Simulation summary

Zr₈O₃N in C2/m; r2SCAN; ΔEf: -1.78 eV/atom